r2SCAN meta-GGA gives Ho(SeO3)Cl (Pnma) (at 600 K) a median speed (heat carriers along the best direction) of 2.3 km/s and a median lifetime (heat carriers along the best direction) of 2.6 ps. r2SCAN meta-GGA predicts that YWN3 (Cmcm) (at 300 K) has a median speed (heat carriers along the worst direction) of 2.2 km/s and a median lifetime (heat carriers along the worst direction) of 21 ps. r2SCAN+rVV10 gives W$_{2}$SeS$_{3}$ (Pm, monoclinic) (calculated at 300 K) a median speed (heat carriers along the worst direction) of 1.2 km/s and a median lifetime (heat carriers along the worst direction) of 120 ps. r2SCAN+rVV10 predicts that KAgTe (P6$_{3}$/mmc, hexagonal) (calculated at 300 K) has a median speed (heat carriers along the worst direction) of 0.99 km/s and a median lifetime (heat carriers along the worst direction) of 13 ps. r2SCAN+rVV10 predicts that SnP$_{2}$Se$_{6}$ (R3, rhombohedral) (calculated at 600 K) has a median speed (heat carriers along the worst direction) of 1.1 km/s and a median lifetime (heat carriers along the worst direction) of 13 ps. r2SCAN+rVV10 gives FrZnI3 (Cmc21) (at 300 K) a median speed (heat carriers along the worst direction) of 0.67 km/s and a median lifetime (heat carriers along the worst direction) of 6.0 ps. r2SCAN meta-GGA gives Mn$_{2}$RhSe$_{4}$ (Cm, monoclinic) (calculated at 300 K) a median speed (heat carriers along the best direction) of 1.5 km/s and a median lifetime (heat carriers along the best direction) of 4.6 ps. r2SCAN+rVV10 gives Cs$_{4}$Ga$_{2}$Se$_{5}$ (P$\bar{1}$, triclinic) (calculated at 300 K) a median speed (heat carriers along the worst direction) of 0.76 km/s and a median lifetime (heat carriers along the worst direction) of 7.7 ps.